At the PET-OMat-S+D3(BJ) (machine-learned potential) level, the (11-20) surface of Ga3P2As (P3m1) (7.8 Å film) shows a surface energy of 0.93 J m-2.
According to PBEsol+D3(BJ), the (11-20) surface plane of CdInAlO4 (R3m) (6.7 Å film) (remark: doubtful: it includes the strain energy of another functional's geometry) has a surface energy of 1.38 J m-2.
At the PET-MAD-S 1.6 (machine-learned potential) level, the (110) surface plane of ZrTaC2 (P4/mmm) (4.6 Å film) shows a surface energy of 1.81 J m-2.
According to PBEsol, the (010) surface plane of Sc4AlInN6 (C2/m) (14.1 Å film) has a surface energy of 2.73 J m-2.
At the r²SCAN level, the (100) surface plane of rutile vanadium dioxide (11.3 Å film) (remark: doubtful: it includes the strain energy of another functional's geometry) shows a surface energy of 0.74 J m-2.
According to MEAM (force field), the (001) surface plane of NiAl2 (Immm) (4.0 Å film) has a surface energy of 1.09 J m-2.
According to MACE-MPA-0 (machine-learned potential), the (010) surface of InGa2AlP4 (Cm) (5.9 Å film) has a surface energy of 0.68 J m-2.
According to MACE-MPA-0 (machine-learned potential), the (0001) surface plane of CoNi3 (P6_3/mmc) (4.0 Å film) has a surface energy of 1.87 J m-2.
According to PBEsol, the (100) surface plane of In2Al3P4As (Imm2) (6.0 Å film) has a surface energy of 0.87 J m-2.
At the WC level, the (010) surface plane of Fe2SbAsS2 (P-1) (10.8 Å film) (remark: doubtful: it includes the strain energy of another functional's geometry) shows a surface energy of 1.40 J m-2.
At the PBE level, the (001) surface of Ti (Fm-3m) (18.3 Å film) (remark: doubtful: it includes the strain energy of another functional's geometry) shows a surface energy of 1.59 J m-2. Measurements on Ti (phase not stated) find a mean surface energy of 1.7 J/m² (high temperature, printed temperature unit doubtful).
According to PET-OMat-S (machine-learned potential), the (110) surface plane of B2 cobalt aluminide (6.0 Å film) has a surface energy of 2.10 J m-2.
At the PET-OMAD-S (machine-learned potential) level, the (11-20) surface plane of ordered CdS0.5Se0.5 (P3m1) (6.4 Å film) shows a surface energy of 0.35 J m-2.
At the PBE+D3(BJ) level, the (110) surface plane of ordered Ga0.5Al0.5N (P4/mmm) (8.3 Å film) (remark: doubtful: it includes the strain energy of another functional's geometry) shows a surface energy of 1.66 J m-2.
According to PBEsol, the (11-20) surface plane of ScTaC2 (R-3m) (4.8 Å film) has a surface energy of 3.61 J m-2.
At the MACE-MPA-0 (machine-learned potential) level, the (100) surface plane of ordered FeSe0.5Te0.5 (Pmmn) (5.8 Å film) shows a surface energy of 0.56 J m-2.
At the MACE-MPA-0 (machine-learned potential) level, the (100) surface of Ni2CuSn (Ama2) (6.5 Å film) shows a surface energy of 1.18 J m-2.
According to PBEsol, the (010) surface plane of ZrTiNbN3 (Imm2) (4.4 Å film) has a surface energy of 1.49 J m-2.
At the PBEsol level, the (110) surface plane of HfNiSi (F-43m) (8.1 Å film) shows a surface energy of 2.54 J m-2.
According to SevenNet-l3i5 (machine-learned potential), the (110) surface plane of half-Heusler NiMnSb (6.3 Å film) has a surface energy of 1.26 J m-2.
At the PBEsol level, the (001) surface plane of Al2Ge2O7 (C2/c) (4.6 Å film) shows a surface energy of 1.44 J m-2.
According to PW91, the (11-20) surface plane of Ga2AlP3 (P3m1) (7.7 Å film) (remark: doubtful: it includes the strain energy of another functional's geometry) has a surface energy of 0.79 J m-2.
According to PBEsol, the (110) surface plane of TiVGe2Si2 (F222) (4.1 Å film) has a surface energy of 1.51 J m-2.
At the MACE-MPA-0 (machine-learned potential) level, the (100) surface of TiVO4 (I-4m2) (3.8 Å film) shows a surface energy of 0.48 J m-2.
At the PBE level, the (100) surface of TiPdSi2 (Pmn21) (5.9 Å film) shows a surface energy of 1.14 J m-2.
According to PBEsol, the (11-20) surface plane of In2CS (R3m) (5.7 Å film) has a surface energy of 0.94 J m-2.
At the r²SCAN level, the (100) surface plane of costibite cobalt antimony sulfide (Pmn2_1) (7.2 Å film) (remark: doubtful: it includes the strain energy of another functional's geometry) shows a surface energy of 1.26 J m-2.
According to LDA, the (11-20) surface plane of NaNCO (R3m) (3.5 Å film) has a surface energy of 0.27 J m-2.
According to AM05, the (010) surface plane of GaAl2PAs2 (Imm2) (18.0 Å film) (remark: doubtful: it includes the strain energy of another functional's geometry) has a surface energy of 0.81 J m-2.
According to optB86b-vdW, the (111) surface plane of CaF2-type cobalt disilicide (15.3 Å film) (remark: doubtful: it includes the strain energy of another functional's geometry) has a surface energy of 1.74 J m-2.
According to rSCAN, the (0001) surface plane of hexagonal germania (9.5 Å film) (remark: doubtful: it includes the strain energy of another functional's geometry) has a surface energy of 0.86 J m-2.
According to PBE, the (100) surface plane of IrPtO4 (P-42_1m) (6.9 Å film) has a surface energy of 1.41 J m-2.